Calculated properties

harmonic transition-state theory on RPBE//rev-vdW-DF2 run on reaction IrO(Cp)* → IrO* + (Cp)* on Ir(211) (remark: an adsorbate's ring lies on the surface, and has nearly left its metal; no saddle, as the path falls straight to the products) finished: log10(k1/s⁻¹), forward step, T = 200 °C = 12.9, log10(k1/s⁻¹), forward step, T = 300 °C = 12.8, log10(k1/s⁻¹), forward step, T = 400 °C = 12.8
harmonic transition-state theory on rev-vdW-DF2 run on Rh(hfac)(CO)2(ads) → Rh(CF3C(O)CC(CF3)O)(CO)2(ads) + H(ads) on Rh(211) bearing 5.6 CH3 per square nanometre, 1.78 nm² cell, hfac: hexafluoroacetylacetonate (remark: this method missed its lab check on clean surfaces' barriers; may be too fast, as any rise to the separated fragments isn't counted) finished: log10(k1/s⁻¹), forward step, T = 200 °C = 2.8, log10(k1/s⁻¹), forward step, T = 300 °C = 4.4, log10(k1/s⁻¹), forward step, T = 400 °C = 5.6, log10 of the probability of reaction per impinging gas molecule at 300 °C, provided the layer does not block it = 0.0